Simulation summary

With PBEsol on HSE06 geometries, we obtain for the complex formed by substitutional Ca on the Al site and H in an interstitial position in wurtzite aluminum nitride (P6₃mc) (charge +1, spin 1/2, about C1 symmetry, nucleus: Al with 4 N at 1.85 to 1.94 Å, 1.94 Å from the atom with the most spin) a ²⁷Al nuclear quadrupole coupling constant (NQCC) of 7.85 MHz and a net unpaired spin inside the atomic Voronoi polyhedron of 0.001 electrons. Calculations on the complex formed by the Al vacancy and H in an interstitial position in θ-aluminum oxide (charge 0, spin 1, on the Al site with 4 O at a mean 1.77 Å, about C1 symmetry, nucleus: Al with 4 O at 1.75 to 1.80 Å, 3.4 Å from the atom with the most spin) with DD-PBE0 on HSE06 geometries yield a ²⁷Al nuclear quadrupole coupling constant (NQCC) of -8.12 MHz and a net unpaired spin inside the atomic Voronoi polyhedron of -0.004 electrons.